First-principles data

detailed balance with unit sticking on r²SCAN+rVV10//rev-vdW-DF2 gives MoOBr3 adsorbed on Mo(111) (remark: the same calculation in rev-vdW-DF2 missed its lab check on binding energies; some starts fell apart, so it may be short-lived) a lg(k_des/s⁻¹) at T = 200 °C of -45.5, a lg(k_des/s⁻¹) at T = 300 °C of -34.3 and a lg(k_des/s⁻¹) at T = 400 °C of -26.5.

detailed balance with unit sticking on RPBE//rev-vdW-DF2 gives Ru(0001) with adsorbed CH2CHCHCH2 (remark: the same calculation in rev-vdW-DF2 missed its lab check on binding energies) a lg(k_des/s⁻¹) at T = 200 °C of 7.2, a lg(k_des/s⁻¹) at T = 300 °C of 9.1 and a lg(k_des/s⁻¹) at T = 400 °C of 10.4.

detailed balance with unit sticking on rev-vdW-DF2 gives Rh(111) with adsorbed (CH3)2NNH2 (remark: this method missed its lab check on binding energies) a lg(k_des/s⁻¹) at T = 200 °C of 0.6, a lg(k_des/s⁻¹) at T = 300 °C of 3.6 and a lg(k_des/s⁻¹) at T = 400 °C of 5.6.

detailed balance with unit sticking on optB88-vdW//rev-vdW-DF2 gives CH3Cl/TiN(100) with mixed N/Ti termination (remark: the same calculation in rev-vdW-DF2 missed its lab check on binding energies) a lg(k_des/s⁻¹) at T = 200 °C of 10.0, a lg(k_des/s⁻¹) at T = 300 °C of 10.8 and a lg(k_des/s⁻¹) at T = 400 °C of 11.3.

detailed balance with unit sticking on r²SCAN+rVV10//rev-vdW-DF2 gives Ir(111) with adsorbed BF3 (remark: the same calculation in rev-vdW-DF2 missed its lab check on binding energies) a lg(k_des/s⁻¹) at T = 200 °C of 11.6, a lg(k_des/s⁻¹) at T = 300 °C of 12.0 and a lg(k_des/s⁻¹) at T = 400 °C of 12.2.

detailed balance with unit sticking on RPBE//rev-vdW-DF2 predicts that AlI3 adsorbed on Al/Ir-terminated IrAl(110) (remark: the same calculation in rev-vdW-DF2 missed its lab check on binding energies) has a lg(k_des/s⁻¹) at T = 200 °C of -2.7, a lg(k_des/s⁻¹) at T = 300 °C of 0.7 and a lg(k_des/s⁻¹) at T = 400 °C of 3.1.

detailed balance with unit sticking on r²SCAN+rVV10//rev-vdW-DF2 gives SiF3N(CH3)2 adsorbed on Si-terminated C49-TiSi2(021) (axes a < c < b) (remark: the same calculation in rev-vdW-DF2 missed its lab check on binding energies) a lg(k_des/s⁻¹) at T = 200 °C of 11.8, a lg(k_des/s⁻¹) at T = 300 °C of 12.7 and a lg(k_des/s⁻¹) at T = 400 °C of 13.2.

detailed balance with unit sticking on r²SCAN+rVV10//rev-vdW-DF2 gives HCl adsorbed on Si-terminated hexagonal MoSi2(10-11) (remark: the same calculation in rev-vdW-DF2 missed its lab check on binding energies; some starts fell apart, so it may be short-lived) a lg(k_des/s⁻¹) at T = 200 °C of 11.5, a lg(k_des/s⁻¹) at T = 300 °C of 11.8 and a lg(k_des/s⁻¹) at T = 400 °C of 12.1.